Task: estimate the r2SCAN+rVV10 result for YP12I3 [P-1].
Answer: electron band mass 0.35 m₀